- WZnAl2 in I-4m2, at 15 GPa: r²SCAN lowest zone-centre optic mode frequency (negative when imaginary) 157.7 cm-1
- Sn2ClF5 in I4mm, on the lattice of Pb2ClF5: GGA-PBEsol lowest zone-centre optic mode frequency (negative when imaginary) 14.91 cm-1
- LiC2HO2 in P-1, +1.5% uniaxial strain along [100]: GGA-PBEsol lowest zone-centre optic mode frequency (negative when imaginary) 101.9 cm-1, mean electronic dielectric constant ε_∞ 2.770, long-wavelength index of refraction (isotropic average) 1.664
- Na2ScO6Br in R-3, on the lattice of Na2ScO6I: MACE-MPA-0 (machine-learned potential) lowest zone-centre optic mode frequency (negative when imaginary) 35.20 cm-1
- Sr3Ga4 in Immm: HSE lowest zone-centre optic mode frequency (negative when imaginary) 59.23 cm-1
- RuCu2Al4 in I4/mmm: MACE-MPA-0 (machine-learned potential) lowest zone-centre optic mode frequency (negative when imaginary) 52.82 cm-1
- BiScO2S in P4mm: r2SCAN+D3(BJ) lowest zone-centre optic mode frequency (negative when imaginary) 44.85 cm-1, mean electronic dielectric constant ε_∞ 6.586, long-wavelength index of refraction (isotropic average) 2.566, birefringence Δn (n_e − n_o) -0.333
- spinel Ge3N4, -1% uniaxial strain along [001]: PET-OMAD-S (machine-learned potential) lowest zone-centre optic mode frequency (negative when imaginary) 143.2 cm-1
- VRhCo4 in F-43m: GGA-PBEsol (remark: doubtful) lowest zone-centre optic mode frequency (negative when imaginary) 85.40 cm-1
- ordered Cd0.5Mg0.5Se0.25Te0.75 in R3m: PET-OMAD-S (machine-learned potential) lowest zone-centre optic mode frequency (negative when imaginary) 24.89 cm-1
- Ba2SrH3O3Br3 in R3, +2% uniaxial strain along [11-20], other dimensions held: r²SCAN lowest zone-centre optic mode frequency (negative when imaginary) 42.08 cm-1, mean electronic dielectric constant ε_∞ 2.999, long-wavelength index of refraction (isotropic average) 1.732
- LiZnAsO4 in I-4: HSE lowest zone-centre optic mode frequency (negative when imaginary) 170.2 cm-1